Calculated properties

| compound | space group | method | result | experiment |
|---|---|---|---|---|
| MnCoTl2Cl6 | P-1 | r²SCAN+U | site moments (Co) -2.65 μB; site moments (Mn) 4.45 μB | - |
| UBr3Cl | C2/m | r²SCAN+rVV10 | energy above hull 17 meV/atom; cohesive energy 4.09 eV/atom; density 5.17 g/cm³; formation energy with spin-orbit coupling -1.740 eV/atom | UBr3Cl (phase not stated): formation enthalpy = -220.1 kcal/mol (298 K, relative to gaseous Br2 or I2, inferred from tabulated entropies) |
| CoSrC | P2_1/c | r²SCAN | interband ε2 (0.5 eV) 28; interband ε2 (0.75 eV) 23; interband ε2 (1 eV) 23; interband ε2 (1.25 eV) 27; interband ε2 (1.5 eV) 15; interband ε2 (2 eV) 14 | - |
| RhPbLiF6 | P-31c | r²SCAN + spin-orbit coupling | r2SCAN gap with the coupling 2.22 eV | - |